formula & symmetry & case & theory & remark & ΔE_sub [eV] \\
\hline
N2H3I3 & P21/m & Ge substituting for N (4-fold site), 1 in 8 & HSE06+D3(BJ) & doubtful: it includes the strain energy of another functional's geometry & -2.4 \\
Zr₄NbAu₃ & No. 123 & W atom occupying a Nb lattice site, 1 of 4 replaced & r2SCAN & - & 0.1 \\
IrGe₄ & No. 152 & Ca atom occupying an Ir lattice site, 1 of 6 replaced & rMS-RPBEl & doubtful: it includes the strain energy of another functional's geometry & 2.5 \\
Ta₄Nb₅ & No. 164 & Mn atom occupying a Ta lattice site (next to 8 Nb), 1 of 16 replaced & PBEsol & - & 0.2 \\
Sn₃Ge₅SeTe₇ & No. 1 & Sb atom occupying a Te lattice site (site 2 of 7), 1 of 14 replaced & MS-PBEl & doubtful: it includes the strain energy of another functional's geometry & 0.5 \\
TiAl7 & P2/m & Zr substituting for Ti, 1 in 4 & r2SCAN & - & 0.0 \\
Sn₄Ge₂S₃Te₃ & No. 6 & Sb atom occupying a Te lattice site (next to 6 Sn), 1 of 6 replaced & MACE-MPA-0 (machine-learned potential) & - & 0.7 \\
In₂Ga₂As₃Sb & No. 42 & Si atom occupying a Sb lattice site, 1 of 4 replaced & HSE06 & - & 1.4 \\
2H-niobium disulfide & - & Ru atom occupying a Nb lattice site, 1 of 8 replaced & MACE-MPA-0 (machine-learned potential) & doubtful: it includes the strain energy of another functional's geometry & 1.6 \\
Ag₂GeS₃ & No. 8 & Cd atom occupying an Ag lattice site, 1 of 12 replaced & PBEsol & - & -0.3 \\
ordered Sn₀.₅Ge₂.₅C & No. 8 & N atom occupying a C lattice site (next to 2 Ge and 2 Sn), 1 of 8 replaced & LDA & doubtful: it includes the strain energy of another functional's geometry & -1.0 \\
Sn4Si4C3Ge5 & P1 & As substituting for Ge (site 1 of 5), 1 in 10 & LDA & doubtful: it includes the strain energy of another functional's geometry & 0.0 \\
RuCo3Si8 & Fmmm & Au substituting for Co (site 2 of 2), 1 in 6 & r2SCAN & - & 1.4 \\
cesium potassium antimonide (CsK₂Sb) & No. 225 & Se atom occupying a Sb lattice site, 1 of 8 replaced & SevenNet-l3i5 (machine-learned potential) & - & -1.1 \\
rhombohedral vanadium sesquioxide & - & Zr atom occupying a vanadium lattice site, 1 of 16 replaced & HSE06 & - & -1.3 \\
NbRh & No. 51 & Cu atom occupying a Rh lattice site (site 1 of 2), 1 of 12 replaced & PBEsol & - & 1.1 \\
Ba₅Al₅Si & No. 187 & La atom occupying a Ba lattice site (5-fold site), 1 of 15 replaced & SG4 & doubtful: it includes the strain energy of another functional's geometry & -0.5 \\
SrPdAgGe₂ & No. 119 & Sb atom occupying a Ge lattice site, 1 of 10 replaced & PBEsol & - & -0.2 \\
zinc-blende mercury selenide & - & Li atom occupying a Hg lattice site, 1 of 16 replaced & MS0 & doubtful: it includes the strain energy of another functional's geometry & -1.3 \\
SrTiPt2Al & I-4m2 & Sn substituting for Al, 1 in 5 & PET-MAD-S 1.6 (machine-learned potential) & - & 0.6 \\
VRh₆Al & No. 123 & Cu atom occupying a Rh lattice site (site 2 of 2), 1 of 24 replaced & PET-OMat-S (machine-learned potential) & - & 0.4 \\
enargite Cu₃AsS₄ & - & Mo atom occupying an As lattice site, 1 of 4 replaced & HSE06 & doubtful: it includes the strain energy of another functional's geometry & -0.2 \\
ilmenite-type cadmium metastannate & - & Si atom occupying an O lattice site, 1 of 24 replaced & r2SCAN & - & 6.0 \\
La2Pd4As3P & P-4m2 & Au substituting for Pd (site 1 of 3), 1 in 16 & PET-MAD-S 1.6 (machine-learned potential) & - & 0.8 \\